Simulation summary

- wurtsalt ZnZrN₂ (P3m1): rev-vdW-DF2 volume 12 Å³ per atom